crystal  space group  case  method  remark  result
Cu2GaBS4  I-4  -  PET-OMAD-S (machine-learned potential)  -  stiffness matrix element C44 61.72 GPa; Poisson's ratio (Hill) 0.301; longitudinal wave velocity of the polycrystalline aggregate 6.053 km/s; polycrystalline shear wave velocity 3.231 km/s; Debye characteristic temperature from elastic data 427.1 K
Ga4PAs2Sb  Pm  ε_biax = -2.4% in the (001) plane  PET-MAD-S 1.6 (machine-learned potential)  -  energy relative to the unstrained structure 12.12 meV/atom; mean in-plane stress (negative in compression) -3.532 GPa
CaSn3O4  -  two-dimensional (2D) nanosheet, in-plane strain: +1%, biaxial  PBE  doubtful  IP 5.04 eV
Fe2Pt3Ni3  P-4m2  -  EAM (force field)  -  lowest zone-centre optic mode frequency (negative when imaginary) 87.25 cm-1
Hf3TaN4  R-3m  -  PBE  -  enthalpy of formation -1.51 eV/atom
SnSi5C6  P3m1  uniaxial [0001] strain of -4.5%, laterally clamped  r²SCAN+D3(BJ)-ATM  -  energy relative to the unstrained structure 39.98 meV/atom; axial stress under uniaxial loading (tensile positive) -26.28 GPa
rutile stannic oxide  -  uniaxial strain ∥ [100]: -1.5%  SevenNet-l3i5 (machine-learned potential)  -  energy relative to the unstrained structure 0.969 meV/atom; axial stress under uniaxial loading (tensile positive) -1.626 GPa
TiTaCoAl3  Amm2  ε_biax = +0.75% in the (010) plane  vdW-DF-cx  -  average DOS within approximately ±0.2 eV of the Fermi level 0.462 states/eV per atom; energy relative to the unstrained structure 1.027 meV/atom; mean in-plane stress (negative in compression) 1.424 GPa
chalcopyrite CuInSe2  I-42d  +2% uniaxial strain along [001], other dimensions held  PET-OMAD-S (machine-learned potential)  -  energy relative to the unstrained structure 2.205 meV/atom; axial stress under uniaxial loading (tensile positive) 1.463 GPa
MnFe2Pt  Pmm2  uniaxial strain ∥ [010]: +1.5%  revTPSS  -  average DOS within approximately ±0.2 eV of the Fermi level 0.719 states/eV per atom; spin polarisation near the Fermi level -39.12 %; highest spin magnetic moment among all atomic sites 3.439 μ_B
CSi9  I-4m2  -  PBE  -  volume per atom 18.2 Å³ per atom
In2GaAlN4  Cm  uniaxial strain ∥ [100]: +0.75%  HSE06@PBE  -  theoretical lowest direct bandgap 1.731 eV